Computed values

We ran r2SCAN+U on orthorhombic CaMoO3 (space group Pnma) and found that its formation energy is -2.6 eV/atom. In the lab, it shows a formation enthalpy of -296 kcal/mol (298 K).

We ran r2SCAN on tetragonal CuAlO2 (space group I-4m2) and found that its formation energy is -2.1 eV/atom.